{"formula": "Pd3Si", "sg": "Pnma", "case": "r2SCAN structure, axes c < a < b", "xc": "LAK", "G/A (ballistic) across (111) [×10¹⁵ S/m²]": 0.245}
{"formula": "Ca3Tl5", "sg": "Cmcm", "case": "r²SCAN meta-GGA geometry, axes labelled c, a, b from longest to shortest", "xc": "r²SCAN", "G/A (ballistic) across (001) [×10¹⁵ S/m²]": 0.289, "G/A (ballistic) across (100) [×10¹⁵ S/m²]": 0.283, "G/A (ballistic) across (010) [×10¹⁵ S/m²]": 0.255, "G/A (ballistic) across (110) [×10¹⁵ S/m²]": 0.285, "G/A (ballistic) across (101) [×10¹⁵ S/m²]": 0.284, "G/A (ballistic) across (011) [×10¹⁵ S/m²]": 0.281}
{"formula": "B2Ir3Y", "sg": "P6/mmm", "case": "at the r2SCAN equilibrium geometry", "xc": "LAK", "G/A (ballistic) across (0001) [×10¹⁵ S/m²]": 0.601, "G/A (ballistic) across (10-10) [×10¹⁵ S/m²]": 0.342, "G/A (ballistic) across (11-20) [×10¹⁵ S/m²]": 0.344, "G/A (ballistic) across (10-11) [×10¹⁵ S/m²]": 0.552}
{"formula": "Rh2P", "sg": "Fm-3m", "xc": "LAK", "remark": "not checked against measurements", "G/A (ballistic) across (001) [×10¹⁵ S/m²]": 0.800, "G/A (ballistic) across (110) [×10¹⁵ S/m²]": 0.769, "G/A (ballistic) across (111) [×10¹⁵ S/m²]": 0.780, "⟨G/A⟩ in the ballistic limit, averaged over all plane normals [×10¹⁵ S/m²]": 0.780}
{"formula": "6R-CaGe2", "sg": "R-3m", "case": "r2SCAN structure", "xc": "LAK", "G/A (ballistic) across (0001) [×10¹⁵ S/m²]": 0.0403, "G/A (ballistic) across (10-10) [×10¹⁵ S/m²]": 0.0571, "G/A (ballistic) across (11-20) [×10¹⁵ S/m²]": 0.0578, "G/A (ballistic) across (10-11) [×10¹⁵ S/m²]": 0.0576}
{"formula": "ZrCu2Cd", "sg": "Fm-3m", "case": "r2SCAN structure", "xc": "r²SCAN + SOC", "G/A (ballistic) across (001) [×10¹⁵ S/m²]": 0.449, "G/A (ballistic) across (110) [×10¹⁵ S/m²]": 0.472, "G/A (ballistic) across (111) [×10¹⁵ S/m²]": 0.490}
{"formula": "RuSb", "sg": "Pnma", "xc": "r²SCAN + SOC", "remark": "not checked against measurements", "G/A (ballistic) across (111) [×10¹⁵ S/m²]": 0.647, "⟨G/A⟩ in the ballistic limit, averaged over all plane normals [×10¹⁵ S/m²]": 0.592}
{"formula": "YPdPb", "sg": "P-62m", "case": "r2SCAN structure", "xc": "HSE06", "G/A (ballistic) across (0001) [×10¹⁵ S/m²]": 0.436, "G/A (ballistic) across (10-10) [×10¹⁵ S/m²]": 0.153, "G/A (ballistic) across (11-20) [×10¹⁵ S/m²]": 0.151, "G/A (ballistic) across (10-11) [×10¹⁵ S/m²]": 0.389}
{"formula": "aluminum", "sg": "Fm-3m", "case": "at the r2SCAN equilibrium geometry", "xc": "HSE06", "G/A (ballistic) across (001) [×10¹⁵ S/m²]": 1.49, "G/A (ballistic) across (110) [×10¹⁵ S/m²]": 1.40, "G/A (ballistic) across (111) [×10¹⁵ S/m²]": 1.43}
{"formula": "Cu4Lu3Si4", "sg": "Immm", "case": "structure optimized with r2SCAN, axes chosen so that c > b > a", "xc": "PBEsol", "G/A (ballistic) across (111) [×10¹⁵ S/m²]": 0.323}
{"formula": "GaLu6Ni2", "sg": "Immm", "case": "structure optimized with r2SCAN, axes chosen so that c > b > a", "xc": "LAK", "G/A (ballistic) across (111) [×10¹⁵ S/m²]": 0.229}
{"formula": "ZrCuSiP", "sg": "P4/nmm", "case": "r2SCAN structure", "xc": "HSE06", "G/A (ballistic) across (001) [×10¹⁵ S/m²]": 0.135, "G/A (ballistic) across (100) [×10¹⁵ S/m²]": 0.270, "G/A (ballistic) across (110) [×10¹⁵ S/m²]": 0.238, "G/A (ballistic) across (101) [×10¹⁵ S/m²]": 0.258, "G/A (ballistic) across (111) [×10¹⁵ S/m²]": 0.233}
{"formula": "CaCdPd", "sg": "Pnma", "case": "r²SCAN meta-GGA geometry, axes labelled c, a, b from longest to shortest", "xc": "PBEsol", "G/A (ballistic) across (111) [×10¹⁵ S/m²]": 0.501}
{"formula": "AgAuCd2", "sg": "Fm-3m", "case": "at the r2SCAN equilibrium geometry", "xc": "PBEsol", "remark": "the lattice has imaginary phonons at 295 K in one or more functionals", "G/A (ballistic) across (001) [×10¹⁵ S/m²]": 0.788, "G/A (ballistic) across (110) [×10¹⁵ S/m²]": 0.769, "G/A (ballistic) across (111) [×10¹⁵ S/m²]": 0.798}
{"formula": "Au3In", "sg": "Pmmn", "case": "structure optimized with r2SCAN, axes chosen so that b > c > a", "xc": "HSE06", "G/A (ballistic) across (001) [×10¹⁵ S/m²]": 0.729, "G/A (ballistic) across (100) [×10¹⁵ S/m²]": 0.822, "G/A (ballistic) across (010) [×10¹⁵ S/m²]": 0.812, "G/A (ballistic) across (110) [×10¹⁵ S/m²]": 0.842, "G/A (ballistic) across (101) [×10¹⁵ S/m²]": 0.805, "G/A (ballistic) across (011) [×10¹⁵ S/m²]": 0.775}
{"formula": "SrPdIn", "sg": "Pnma", "case": "r2SCAN structure, axes b < a < c", "xc": "HSE06", "G/A (ballistic) across (001) [×10¹⁵ S/m²]": 0.266, "G/A (ballistic) across (100) [×10¹⁵ S/m²]": 0.310, "G/A (ballistic) across (010) [×10¹⁵ S/m²]": 0.503, "G/A (ballistic) across (110) [×10¹⁵ S/m²]": 0.487, "G/A (ballistic) across (101) [×10¹⁵ S/m²]": 0.300, "G/A (ballistic) across (011) [×10¹⁵ S/m²]": 0.465}
{"formula": "Al12Re", "sg": "Im-3", "case": "at the r2SCAN equilibrium geometry", "xc": "PBEsol", "G/A (ballistic) across (001) [×10¹⁵ S/m²]": 0.308, "G/A (ballistic) across (110) [×10¹⁵ S/m²]": 0.327, "G/A (ballistic) across (111) [×10¹⁵ S/m²]": 0.325}
{"formula": "V-phase AlSc2Si2", "case": "at the r2SCAN equilibrium geometry", "xc": "r²SCAN", "G/A (ballistic) across (001) [×10¹⁵ S/m²]": 0.361, "G/A (ballistic) across (100) [×10¹⁵ S/m²]": 0.342, "G/A (ballistic) across (110) [×10¹⁵ S/m²]": 0.319, "G/A (ballistic) across (101) [×10¹⁵ S/m²]": 0.347, "G/A (ballistic) across (111) [×10¹⁵ S/m²]": 0.343}
{"formula": "HfRuSb", "sg": "F-43m", "case": "r2SCAN structure", "xc": "LAK", "G/A (ballistic) across (001) [×10¹⁵ S/m²]": 0.722, "G/A (ballistic) across (110) [×10¹⁵ S/m²]": 0.702, "G/A (ballistic) across (111) [×10¹⁵ S/m²]": 0.695}
{"formula": "Chevrel phase LiMo6Se8", "sg": "R-3", "case": "r2SCAN structure", "xc": "r²SCAN", "G/A (ballistic) across (0001) [×10¹⁵ S/m²]": 0.170, "G/A (ballistic) across (10-10) [×10¹⁵ S/m²]": 0.178, "G/A (ballistic) across (11-20) [×10¹⁵ S/m²]": 0.172, "G/A (ballistic) across (10-11) [×10¹⁵ S/m²]": 0.168}
{"formula": "strontium subnitride", "sg": "R-3m", "case": "at the r2SCAN equilibrium geometry", "xc": "PBEsol", "remark": "without dispersion, so weakly bound layers or chains may lie too far apart", "G/A (ballistic) across (0001) [×10¹⁵ S/m²]": 0.0847, "G/A (ballistic) across (10-10) [×10¹⁵ S/m²]": 0.251, "G/A (ballistic) across (11-20) [×10¹⁵ S/m²]": 0.251, "G/A (ballistic) across (10-11) [×10¹⁵ S/m²]": 0.249}
{"formula": "CaSn", "sg": "Cmcm", "case": "r2SCAN-optimized geometry with lattice parameters c < a < b", "xc": "LAK", "G/A (ballistic) across (111) [×10¹⁵ S/m²]": 0.259}
{"formula": "Ba3Li4Sb4", "sg": "Immm", "case": "structure optimized with r2SCAN, axes chosen so that c > b > a", "xc": "PBEsol", "remark": "without dispersion, so weakly bound layers or chains may lie too far apart; it has a gap, or nearly one, in some functional, so may be no metal", "G/A (ballistic) across (111) [×10¹⁵ S/m²]": 0.0639}
{"formula": "AuGa", "sg": "Pnma", "case": "r²SCAN meta-GGA geometry, axes labelled c, a, b from longest to shortest", "xc": "r²SCAN + SOC", "G/A (ballistic) across (001) [×10¹⁵ S/m²]": 0.417, "G/A (ballistic) across (100) [×10¹⁵ S/m²]": 0.660, "G/A (ballistic) across (010) [×10¹⁵ S/m²]": 0.476, "G/A (ballistic) across (110) [×10¹⁵ S/m²]": 0.563, "G/A (ballistic) across (101) [×10¹⁵ S/m²]": 0.587, "G/A (ballistic) across (011) [×10¹⁵ S/m²]": 0.484}
{"formula": "ScNi2Si2", "sg": "I4/mmm", "xc": "HSE06", "remark": "not checked against measurements", "G/A (ballistic) across (001) [×10¹⁵ S/m²]": 1.01, "G/A (ballistic) across (100) [×10¹⁵ S/m²]": 0.711, "G/A (ballistic) across (110) [×10¹⁵ S/m²]": 0.674, "G/A (ballistic) across (101) [×10¹⁵ S/m²]": 0.769, "G/A (ballistic) across (111) [×10¹⁵ S/m²]": 0.705, "⟨G/A⟩ in the ballistic limit, averaged over all plane normals [×10¹⁵ S/m²]": 0.823}
{"formula": "Ge2InLa2", "sg": "P4/mbm", "case": "at the r2SCAN equilibrium geometry", "xc": "LAK", "G/A (ballistic) across (001) [×10¹⁵ S/m²]": 0.405, "G/A (ballistic) across (100) [×10¹⁵ S/m²]": 0.256, "G/A (ballistic) across (110) [×10¹⁵ S/m²]": 0.243, "G/A (ballistic) across (101) [×10¹⁵ S/m²]": 0.386, "G/A (ballistic) across (111) [×10¹⁵ S/m²]": 0.366}
{"formula": "Ni3B", "sg": "Pnma", "case": "r2SCAN structure, axes c < a < b", "xc": "PBEsol", "G/A (ballistic) across (111) [×10¹⁵ S/m²]": 0.711}
{"formula": "B19 AuCd", "sg": "Pmma", "case": "r2SCAN structure, axes b < a < c", "xc": "r²SCAN", "G/A (ballistic) across (001) [×10¹⁵ S/m²]": 0.778, "G/A (ballistic) across (100) [×10¹⁵ S/m²]": 0.815, "G/A (ballistic) across (010) [×10¹⁵ S/m²]": 0.810, "G/A (ballistic) across (110) [×10¹⁵ S/m²]": 0.810, "G/A (ballistic) across (101) [×10¹⁵ S/m²]": 0.813, "G/A (ballistic) across (011) [×10¹⁵ S/m²]": 0.791}
{"formula": "Cu2Lu", "sg": "Imma", "case": "structure optimized with r2SCAN, axes chosen so that c > b > a", "xc": "PBEsol", "G/A (ballistic) across (001) [×10¹⁵ S/m²]": 0.523, "G/A (ballistic) across (100) [×10¹⁵ S/m²]": 0.747, "G/A (ballistic) across (010) [×10¹⁵ S/m²]": 0.511, "G/A (ballistic) across (110) [×10¹⁵ S/m²]": 0.733, "G/A (ballistic) across (101) [×10¹⁵ S/m²]": 0.701, "G/A (ballistic) across (011) [×10¹⁵ S/m²]": 0.521}
{"formula": "HgLaPd", "sg": "P-62m", "case": "at the r2SCAN equilibrium geometry", "xc": "LAK", "G/A (ballistic) across (0001) [×10¹⁵ S/m²]": 0.530, "G/A (ballistic) across (10-10) [×10¹⁵ S/m²]": 0.340, "G/A (ballistic) across (11-20) [×10¹⁵ S/m²]": 0.342, "G/A (ballistic) across (10-11) [×10¹⁵ S/m²]": 0.499}
{"formula": "InLi2Pd", "sg": "F-43m", "case": "at the r2SCAN equilibrium geometry", "xc": "HSE06", "G/A (ballistic) across (001) [×10¹⁵ S/m²]": 0.856, "G/A (ballistic) across (110) [×10¹⁵ S/m²]": 0.817, "G/A (ballistic) across (111) [×10¹⁵ S/m²]": 0.843}
{"formula": "BC3Lu3", "sg": "Cmcm", "case": "structure optimized with r2SCAN, axes chosen so that c > b > a", "xc": "r²SCAN + SOC", "G/A (ballistic) across (001) [×10¹⁵ S/m²]": 0.121, "G/A (ballistic) across (100) [×10¹⁵ S/m²]": 0.128, "G/A (ballistic) across (010) [×10¹⁵ S/m²]": 0.131, "G/A (ballistic) across (110) [×10¹⁵ S/m²]": 0.137, "G/A (ballistic) across (101) [×10¹⁵ S/m²]": 0.131, "G/A (ballistic) across (011) [×10¹⁵ S/m²]": 0.132}